DFT results

crystal & space group & theory & formation energy [eV per atom] \\
\hline
CeB4 & P4/mbm & PET-OMat (a learned potential that was trained on PBE), at its own relaxed structure and not DFT's & -0.62 \\